Calculated properties

According to DFT (PBEsol), the (110) surface of rock-salt SnAs (Fm-3m) (8.1 Å film) has a work function of 4.83 eV.